Formula	System	Method	Remark	Result
trigonal LiNbO3	substitutional boron impurity at the oxygen site (B_{O})	r²SCAN with HSE06 band edges	an unsure finite-size correction; the host's gap is unsure	transition level above valence band (+5/+3) 3.81 eV; transition level below conduction band (+5/+3) 1.22 eV
gas-phase ion-pair formation e⁻ + P(iPr)Cl2 → PCl2⁻ + iPr⁺ + e⁻	-	PBE0-D3(BJ)//ωB97X-D3(BJ)	not checked against measurements	thermochemical threshold energy at 0 K 8.56 eV
bare Co(0001) surface relative to amorphous SiO2 with 4.1 OH nm⁻²	initial uptake of WF6 with no inhibitor, precursor at 10 Pa	transition-state theory on optB88-vdW//r²SCAN+rVV10 (no better than guessing on published processes)	r2SCAN+rVV10 missed its lab check on sticking probabilities; first steps on ideal surfaces, not a film's selectivity; one patch of a glass that a learned potential made; the limits are for a further step that takes 1 s or no time; the slab has a lower form; this approach missed its lab check on selectivity; uptake on Co(0001) may be too high	lower limit of log10 of the uptake rate on Co(0001) over that on SiO2 (250 °C) -5.3; lower limit of log10 of the uptake rate on Co(0001) over that on SiO2 (400 °C) -6.7; lower limit of log10 of the uptake rate on Co(0001) over that on SiO2 (550 °C) -7.6; upper limit of log10 of the uptake rate on Co(0001) over that on SiO2 (250 °C) 4.2; upper limit of log10 of the uptake rate on Co(0001) over that on SiO2 (400 °C) 3.5; upper limit of log10 of the uptake rate on Co(0001) over that on SiO2 (550 °C) 3.1
gas-phase reaction Sc(OMe)3 + NH3 → Sc(NH2)(OMe)2 + MeOH	-	PBE0-D3(BJ)	-	magnitude of the transition state's imaginary frequency 470 cm-1; N-H distance in the transition state (breaking bond) 1.473 Å; Sc-O distance in the transition state (breaking bond) 2.146 Å; O-H distance in the transition state (forming bond) 1.104 Å; Sc-N distance in the transition state (forming bond) 2.139 Å
gas-phase dissociative electron attachment e⁻ + BBr3(SMe2) → BBr3⁻ + Me2S	-	CCSD(T)//ωB97X-D3(BJ)	not checked against measurements	thermochemical threshold energy at 0 K -0.07 eV
interstitial N at the coincidence interface of NiAl(110) with bcc Ta(110)	one solute atom per 0.70 nm², matched at 2:3 surface cells, rotated by 0°, Ta strained by 0.1% and 0.1%	RPBE	not checked against measurements; an idealized interface, with no sites tried inside the Ta	segregation energy from an interstitial site in bulk NiAl (negative if bound) (most stable site) -3.88 eV
neutral Si–O bond hydrolysis in SiF3–OSiF3 (SiO2 cluster model) in water	3 further explicit waters, in pure water, an alternative to the lowest path found, associative path	ωB97M-V/C-PCM//B3LYP-D4	this method missed its lab check; rough, as a constrained structure stands in for a saddle	Gibbs energy barrier at 25 °C (largest rise from the reactants or any minimum reached first) 33.4 kJ/mol
sphalerite-structure GaN:(Zn,Ta) with 33.3 at.% Zn and 16.7 at.% Ta relative to all cations	stress-free, one quasi-random Ga24Zn16Ta8N48 cell	HSE06 on r²SCAN+rVV10 geometries	not checked against measurements	energy relative to the wurtzite phase 42.4 meV per formula unit
bare Si(100)-p(2×2), buckled-dimer reconstruction	reaction HfCl4 → HfCl3* + Cl* (dissociative adsorption), 1.18 nm² cell	r²SCAN+rVV10	not checked against measurements	reaction energy (from the separated reactants to the product) -1.64 eV; reaction energy (from the separated reactants to the product, at the best site found) -1.70 eV
α-cristobalite SiO2 cut along the (101) plane and hydroxylated to 4.9 Q³ Si–OH groups per nm²	etch step (*NH)(*O)2SiF + H2O(g) → (*NH)(*O)SiF(OH) + *OH (H2O breaking the Si-O back bond; NH in place of one of the site's O neighbours), 1.63 nm² cell	r²SCAN+rVV10	-	Si-O distance at the transition state (a bond that the reaction forms) 1.76 Å; O-H distance at the transition state (a bond that the reaction forms) 1.33 Å; O-H distance at the transition state (a bond that the reaction breaks) 1.12 Å; Si-O distance at the transition state (a bond that the reaction breaks) 2.09 Å; lower bound on the transition state's imaginary frequency 715 cm-1
transformation of SiF(NHSiH3)3 plus NH3 into SiH3(NH2) plus SiF(NH2)(NHSiH3)2 under aqueous conditions	undissociated molecules at 1 mol/L in pure water, no explicit solvent	LC-ωPBE-D3(BJ)/SMD//B3LYP-D4	checked against only a few measurements	Gibbs energy of reaction at 25 °C 11.6 kJ/mol
additional F atom in a-Ti35Al15N50	mean over cells, most stable site half filled in equilibrium with ideal F2 gas	r²SCAN	not checked against measurements; a most stable site has a host atom moved to another place, and a lower one may have been missed; a learned potential made the glass	log10 of the gas pressure in bar (25 °C) -162.4; log10 of the gas pressure in bar (100 °C) -128.0; log10 of the gas pressure in bar (400 °C) -67.1
reaction [Ce(H2O)8]³⁺ ⇌ [Ce(OH)(H2O)7]²⁺ + H⁺ in aqueous solution	-	ωB97M-V/SMD//B3LYP-D4 with no outer waters and a literature proton hydration energy	this method missed its lab check; the method's mean absolute error on like measurements is 4.1 log units	pKa at 25 °C 6.8; standard Gibbs energy of reaction at 25 °C 39.0 kJ/mol
amorphous oxide with a metal composition of In:Ga:Zn = 2:2:1	Ga atom (bonded to 4 O; 2.96 Å from the defect) at interstitial H (charge +1; as a hydroxyl; nearest metals Ga at 2.5 Å, In at 2.7 Å, Ga at 2.8 Å, Zn at 2.8 Å and In at 2.9 Å)	r²SCAN	such values missed their lab check; a learned potential made the glass	quadrupole coupling C_Q of ⁷¹Ga 13.9 MHz; field-gradient asymmetry η 0.21
Rh_4 cluster on the clean Ta-terminated θ-TaN(0001) surface	lowest form found, unreacted with the surface	r²SCAN+rVV10	this method missed its lab check; a larger cell may hold a lower, longer shape; the program warned about an electronic state; the slab's magnetism may be an artefact	binding energy per atom against isolated adatoms (positive if bound) -0.04 eV; energy to detach one atom as an isolated adatom -0.06 eV; energy per atom relative to the bulk metal -0.92 eV; binding energy per atom against free atoms (positive if bound) 6.71 eV; energy to split into adsorbed clusters of 2 and 2 atoms 0.08 eV
unmodified β-Ga2O3(010) surface	top Ga atom (originally bonded to 3 O) carrying 3 HCOO (the surface has 3 H on its O atoms), 1.37 nm² cell	r²SCAN+rVV10	a state may be metastable; the surface is metastable, as it has a lower form	Bader charge of the Ga atom 2.02 e; total Bader charge of the ligands -2.07 e; outward displacement of the Ga atom 1.80 Å; length of the Ga atom's shortest bond to the surface 1.88 Å; number of the Ga atom's remaining bonds to the surface 2